Calculated properties

vdW-DF-C09 predicts that KScO2 [R-3m] has a calculated band gap of 3.63 eV.

r²SCAN predicts that ordered TiNb0.5Ta0.5N2 [Cmmm] has a calculated band gap of 0.00 eV.

r²SCAN predicts that face-centered cubic aluminum (at 5 GPa) has a calculated band gap of 0.00 eV. In experiments on Al (Fm-3m) at ambient pressure, the band gap is 0 eV (a metal, no gap).

PBEsol gives beta-Sn [I41/amd] (at 1 GPa) a calculated band gap of 0.00 eV. In the lab, Sn (I41/amd) at ambient pressure shows a band gap of 0 eV (a metal, no gap).